Crystal  Space group  System  Method  Remark  Result  lab value
hexagonal Hf4GaAsN2  P-6m2  (11-20) surface plane, film 8.2 angstroms in thickness  DFT-PBEsol  -  work function 3.5 eV  -
orthorhombic BaPbTi2O6  Amm2  neutral O vacancy (site 4 of 4), 30-atom supercell  ωB97X  doubtful  calculated widest gap near the Fermi level 5.506 eV  -
monoclinic MnFe3Co  Cm  (010) surface plane, film 7.9 angstroms in thickness  DFT-PBEsol  -  work function 5.0 eV  -
tetragonal V2Sn  I4/mmm  (100) surface plane, film 8.1 angstroms in thickness  DFT-PBEsol  -  work function 3.9 eV  -
AlHfNbO6  P42nm  N substituting for O (site 1 of 3), 8.33% N  r2SCAN+D3(BJ)-ATM  -  net spin moment of the cell 1 μB; largest spin moment on one atom 0.692 μB  -
Hf2AsP  R-3m  -  DFT (LDA)  doubtful: it includes the strain energy of another functional's geometry  formation energy -1.2 eV/atom  -
tetragonal RhCu  I41/amd  (101) surface plane, film 9.9 angstroms in thickness  DFT (LDA)  doubtful: it includes the strain energy of another functional's geometry  surface energy 2.7 J/m2  -
orthorhombic TlO4Cl  -  (001) surface plane, film 7.5 angstroms in thickness  DFT-HSE06  -  electron affinity 2.1 eV  -
monoclinic In3Ga4AsSb6  Cm  Ge substitutional on Sb (site 1 of 6), 1 of 18 replaced  DFT (LDA)  doubtful: it includes the strain energy of another functional's geometry  substitution energy 0.4 eV  -
tetragonal Ti4MnAu3  P4/mmm  Zr substitutional on Ti (13-fold site), 25% Zr-doped  DFT-r2SCAN  -  density of states within about 0.4 eV of the Fermi level 0.766 states/eV per atom; spin polarisation near the Fermi level 10.39 %; net spin moment of the cell 1.999 μB; largest spin moment on one atom 0.882 μB  -
hexagonal Sr2NiCuP2  P-6m2  neutral P interstitial, vs. pure elements, 24 atoms/cell  vdW-DF-cx  doubtful: it includes the strain energy of another functional's geometry  formation energy 0.8 eV  -
AgGaTeSe  I212121  -  PET-MAD-S 1.6 (machine-learned potential)  -  volume 28 Å³/atom  -
monoclinic Cs2PaF7  C2/c  neutral Li at an interstitial site, 40-atom supercell  DFT-PBEsol  -  net spin moment of the cell 1 μB; largest spin moment on one atom 0.291 μB  -
rhombohedral Ba2MgB2O6  R-3m  Zn substitutional on B, 1 of 8 replaced  r2SCAN+D3(BJ)-ATM  -  calculated widest gap near the Fermi level 4.951 eV; calculated gap between filled and empty levels 0.000 eV  -
tetragonal Co4PdAl5  P4/mmm  (101) surface plane, film 8.3 angstroms in thickness  SevenNet-l3i5 (machine-learned potential)  -  surface energy 2.1 J/m2  -
orthorhombic SrHfO3  Cmcm  Er substitutional on Sr (8-fold site), 25% Er-doped  DFT-HSE06  doubtful: the cell isn't fully relaxed  calculated widest gap near the Fermi level 0.921 eV; calculated gap between filled and empty levels 0.921 eV; net spin moment of the cell 2 μB; largest spin moment on one atom 2.010 μB  undoped SrHfO3 (cubic perovskite, Pm-3m): band gap = 6.1 eV
monoclinic Rb2CdSbH  P21/m  (010) surface plane, film 9.4 angstroms in thickness  r2SCAN+SOC  -  ionization potential 2.9 eV  -
GaAlAs2  P-3m1  Si substituting for Ga, 1 in 9  optB88-vdW  doubtful: it includes the strain energy of another functional's geometry  substitution energy 0.6 eV  -
ilmenite NiTiO3  R-3  -  M08-HX  not the ground state  calculated widest gap near the Fermi level 7.814 eV; calculated gap between filled and empty levels 7.814 eV; largest spin moment on one atom 1.778 μB  ordered moment = 2.3 μB (for Ni, neutron diffraction)
tetragonal Ba3Fe2O5Te  P4/mmm  neutral O vacancy (site 1 of 2), 33-atom supercell  DFT-r2SCAN  not the ground state  density of states within about 0.4 eV of the Fermi level 0.272 states/eV per atom; spin polarisation near the Fermi level -38.20 %; net spin moment of the cell 25.25 μB; largest spin moment on one atom 3.692 μB  -
Ta  Im-3m  Ni substituting for Ta, 1 in 32  MACE-MPA-0 (machine-learned potential)  -  substitution energy -0.1 eV  -
tetragonal Y5CuIn4  P4/mmm  -  PET-OMat-S (machine-learned potential)  -  bulk modulus 58 GPa  -
InGa2As2Sb  Imm2  (100) surface, 6.3 Å film  PBEsol+D3(BJ)  -  calculated smallest direct gap 0.677 eV  -
rhombohedral Zr2TiMnS6  R3  Fe substitutional on Mn, 1 of 4 replaced  DFT-PBEsol  -  density of states within about 0.4 eV of the Fermi level 0.519 states/eV per atom; spin polarisation near the Fermi level -22.69 %; net spin moment of the cell 13.87 μB; largest spin moment on one atom 3.659 μB  -